2H-AuAlO2 in #194
functional: r2SCAN
density: 9.55 g/cm³
energy above competing phases: 15 meV/atom
cohesive energy: 5.26 eV/atom

Ge2 K3 Li1 Mg2 O8 in #29
functional: r2SCAN+rVV10
density: 3.20 g/cm³
energy above competing phases: 25 meV/atom
cohesive energy: 4.69 eV/atom

spinel Y2ZnS4
functional: r2SCAN+rVV10
density: 3.77 g/cm³
energy above competing phases: 65 meV/atom
cohesive energy: 5.19 eV/atom

Ge4 Te5 in #164, spin-paired calculation
functional: r2SCAN+rVV10
density: 6.31 g/cm³
cohesive energy: 3.23 eV/atom
states at Fermi level: 0.578 per eV per atom

O8 Pt1 S2 in #147
functional: optB86b-vdW
density: 4.67 g/cm³
energy above competing phases: -35 meV/atom

LiNiGa2 in P4/mmm
functional: r2SCAN+rVV10
density: 6.70 g/cm³
energy above competing phases: 75 meV/atom
cohesive energy: 3.47 eV/atom
states at Fermi level: 0.24 per eV per atom

Ge1 Ni1 in #191
functional: r2SCAN
density: 7.84 g/cm³
energy above competing phases: 95 meV/atom
cohesive energy: 4.43 eV/atom
states at Fermi level: 0.59 per eV per atom

VCrB2 in Amm2
functional: r2SCAN
density: 6.03 g/cm³
energy above competing phases: 1 meV/atom
cohesive energy: 5.80 eV/atom
states at Fermi level: 0.55 per eV per atom